DFT results

crystal; theory; reaction enthalpy at 298 K [eV]
reaction TiCpCl3(g) + 12 Al(CH3)2Cl(g) + 5 H2(g) → Al3Ti(s) + 6 Al(CH3)Cl2(g) + 3 AlCl(g) + 23 CH3(g); CCSD(T) with measured sublimation enthalpies and rev-vdW-DF2's formation energy of the solid; 41.78